First-principles data

Within GGA-PBEsol, a (101) film of Hf2Ni2Ga (about 12 Å thick (on the ordered crystal's own axes), with Pt for the outermost Ni) is found to have a mean distance to the closest neighbouring atom of 2.510 Å, a height difference Δz between the highest and lowest atoms of 11.21 Å and a nearest-neighbour distance from a substitution site to the rest of the slab of 2.502 Å.
The (11-20) surface of Pb4SnSSe4 (R3m) (6.4 Å film) was studied in HSE06, where its mean distance to the closest neighbouring atom equals 2.705 Å, its film thickness (nucleus to nucleus) equals 4.276 Å and its minimum nearest-neighbour distance equals 2.391 Å.
the (100) monoclinic FeSrO2Cl surface (C2/m, No. 12) (9.5 Å film) was studied in HSE06 (remark: not the ground state), where its mean distance to the closest neighbouring atom equals 2.179 Å, its film thickness (nucleus to nucleus) equals 8.918 Å and its minimum nearest-neighbour distance equals 1.720 Å.
Within HSE06, the (10-10) trigonal Zn5MgSe4Te2 surface (P31m, No. 157) (6.2 Å film) is found to have a mean distance to the closest neighbouring atom of 2.458 Å, a film thickness (nucleus to nucleus) of 4.610 Å and a minimum nearest-neighbour distance of 2.380 Å.
Within HSE06, the (010) monoclinic Zn2Fr2Te3 surface (C2/m, No. 12) (4.5 Å film) is found to have a mean distance to the closest neighbouring atom of 2.933 Å, a film thickness (nucleus to nucleus) of 3.482 Å and a minimum nearest-neighbour distance of 2.581 Å.
The (010) surface of ScBiSe3 (P21/m) (7.9 Å film) was studied in HSE06, where its mean distance to the closest neighbouring atom equals 2.596 Å, its film thickness (nucleus to nucleus) equals 7.120 Å and its minimum nearest-neighbour distance equals 2.532 Å.
Within r²SCAN, the (110) surface of LaSc2Ni (P4/mmm) (6.9 Å film) is found to have a mean distance to the closest neighbouring atom of 2.800 Å, a film thickness (nucleus to nucleus) of 5.034 Å and a minimum nearest-neighbour distance of 2.535 Å.
Within r²SCAN, the (110) orthorhombic GaRh2La2 surface (Cmce, No. 64) (7.6 Å film) is found to have a mean distance to the closest neighbouring atom of 2.557 Å, a film thickness (nucleus to nucleus) of 6.790 Å and a minimum nearest-neighbour distance of 2.446 Å.
the (100) tetragonal AlGaCu surface (P4/nmm, No. 129) (10.2 Å film) was studied in r²SCAN, where its mean distance to the closest neighbouring atom equals 2.472 Å, its film thickness (nucleus to nucleus) equals 8.227 Å and its minimum nearest-neighbour distance equals 2.463 Å.
Within r²SCAN, the (101) surface of CaNi2Cu4 (I4/mmm) (7.6 Å film) is found to have a mean distance to the closest neighbouring atom of 2.410 Å, a film thickness (nucleus to nucleus) of 5.968 Å and a minimum nearest-neighbour distance of 2.328 Å.
A slab model of the (10-10) surface of AgZr2Sc6 (about 15 Å thick (on the ordered crystal's own axes), with Y for the outermost Sc) was studied in GGA-PBEsol, where its mean distance to the closest neighbouring atom equals 2.934 Å, its height difference Δz between the highest and lowest atoms equals 13.17 Å and its nearest-neighbour distance from a substitution site to the rest of the slab equals 3.133 Å.
Within r²SCAN, the (100) surface of LaNiGeN (P4/nmm) (7.6 Å film) is found to have a mean distance to the closest neighbouring atom of 2.142 Å, a film thickness (nucleus to nucleus) of 6.176 Å and a minimum nearest-neighbour distance of 1.924 Å.
The (11-20) surface of MgVN2 (R-3m) (8.7 Å film) was studied in r²SCAN, where its mean distance to the closest neighbouring atom equals 1.930 Å, its film thickness (nucleus to nucleus) equals 7.528 Å and its minimum nearest-neighbour distance equals 1.821 Å.
The (100) surface of BaNiRuGe2 (I-4m2) (8.1 Å film) was studied in r²SCAN, where its mean distance to the closest neighbouring atom equals 2.548 Å, its film thickness (nucleus to nucleus) equals 6.046 Å and its minimum nearest-neighbour distance equals 2.250 Å.
the (11-20) rhombohedral CuNiCo2 surface (R3m, No. 160) (4.9 Å film) was studied in GGA-PBEsol, where its mean distance to the closest neighbouring atom equals 2.363 Å, its film thickness (nucleus to nucleus) equals 3.659 Å and its minimum nearest-neighbour distance equals 2.318 Å.
Within r²SCAN, the (0001) rhombohedral Ni2RhSc4 surface (R-3m, No. 166) (14.4 Å film) is found to have a mean distance to the closest neighbouring atom of 2.681 Å, a film thickness (nucleus to nucleus) of 12.68 Å and a minimum nearest-neighbour distance of 2.657 Å.
Within HSE06, the (100) tetragonal Al2BaS4 surface (P4/nbm, No. 125) (3.8 Å film) is found to have a mean distance to the closest neighbouring atom of 2.394 Å, a film thickness (nucleus to nucleus) of 2.206 Å and a minimum nearest-neighbour distance of 2.262 Å.
Within r²SCAN, the (001) surface of RuN2 (Pnnm) (4.0 Å film) is found to have a mean distance to the closest neighbouring atom of 1.537 Å, a film thickness (nucleus to nucleus) of 2.578 Å and a minimum nearest-neighbour distance of 1.247 Å.
the (11-20) rhombohedral Cd3Mg2S4Te surface (R3m, No. 160) (4.2 Å film) was studied in HSE06, where its mean distance to the closest neighbouring atom equals 2.447 Å, its film thickness (nucleus to nucleus) equals 2.781 Å and its minimum nearest-neighbour distance equals 2.354 Å.
the (100) orthorhombic Ga2AlN3 surface (Cmc21, No. 36) (14.2 Å film) was studied in r²SCAN, where its mean distance to the closest neighbouring atom equals 1.886 Å, its film thickness (nucleus to nucleus) equals 12.55 Å and its minimum nearest-neighbour distance equals 1.838 Å.
Within GGA-PBEsol, the (101) tetragonal ordered In0.5Ga0.5Te surface (I4/mcm, No. 140) (7.8 Å film) is found to have a mean distance to the closest neighbouring atom of 2.723 Å, a film thickness (nucleus to nucleus) of 6.158 Å and a minimum nearest-neighbour distance of 2.479 Å.
Within r²SCAN, the (110) tetragonal Ir8Ti surface (I4/mmm, No. 139) (23.0 Å film) is found to have a mean distance to the closest neighbouring atom of 2.681 Å, a film thickness (nucleus to nucleus) of 21.00 Å and a minimum nearest-neighbour distance of 2.617 Å.
Within r²SCAN, the (010) surface of La4AuBr5 (C2/m) (8.1 Å film) is found to have a mean distance to the closest neighbouring atom of 2.953 Å, a film thickness (nucleus to nucleus) of 6.825 Å and a minimum nearest-neighbour distance of 2.831 Å.
Within r²SCAN, the (10-11) rhombohedral Sn2Ni3 surface (R-3m, No. 166) (13.2 Å film) is found to have a mean distance to the closest neighbouring atom of 2.506 Å, a film thickness (nucleus to nucleus) of 12.25 Å and a minimum nearest-neighbour distance of 2.371 Å.
Within GGA-PBEsol, a (100) film of BaPd2Sb2 (about 7 Å thick, with Pt for the outermost Pd) is found to have a mean distance to the closest neighbouring atom of 2.784 Å, a height difference Δz between the highest and lowest atoms of 4.972 Å and a nearest-neighbour distance from a substitution site to the rest of the slab of 2.584 Å.
the (100) tetragonal CuAg2SbSe4 surface (I-42m, No. 121) (14.3 Å film) was studied in r²SCAN, where its mean distance to the closest neighbouring atom equals 2.491 Å, its film thickness (nucleus to nucleus) equals 14.31 Å and its minimum nearest-neighbour distance equals 2.407 Å.
Within r²SCAN, the (100) tetragonal In2AgAsSe2 surface (I-4m2, No. 119) (8.5 Å film) is found to have a mean distance to the closest neighbouring atom of 2.585 Å, a film thickness (nucleus to nucleus) of 7.267 Å and a minimum nearest-neighbour distance of 2.500 Å.
Within r2SCAN+D3(BJ), a 2D sheet of rhombohedral TiSTe (R-3m, No. 166) (1 layer) is found to have a mean distance to the closest neighbouring atom of 2.530 Å, a height difference Δz between the highest and lowest atoms of 3.079 Å and a cell length a of 3.590 Å.
Within GGA-PBEsol, the (100) tetragonal NiFe2Mn surface (I4/mmm, No. 139) (5.2 Å film) (remark: doubtful) is found to have a mean distance to the closest neighbouring atom of 2.437 Å, a film thickness (nucleus to nucleus) of 3.678 Å and a minimum nearest-neighbour distance of 2.415 Å.
the (10-10) hexagonal Ga3FeMg2 surface (P63/mmc, No. 194) (9.0 Å film) was studied in GGA-PBEsol, where its mean distance to the closest neighbouring atom equals 2.617 Å, its film thickness (nucleus to nucleus) equals 7.669 Å and its minimum nearest-neighbour distance equals 2.503 Å.
the (001) monoclinic MoTa2Ge2Si4 surface (C2, No. 5) (13.2 Å film) was studied in r²SCAN, where its mean distance to the closest neighbouring atom equals 2.536 Å, its film thickness (nucleus to nucleus) equals 11.49 Å and its minimum nearest-neighbour distance equals 2.496 Å.
Within r²SCAN, the (001) orthorhombic Pu surface (Fddd, No. 70) (10.5 Å film) is found to have a mean distance to the closest neighbouring atom of 2.310 Å, a film thickness (nucleus to nucleus) of 8.354 Å and a minimum nearest-neighbour distance of 2.286 Å.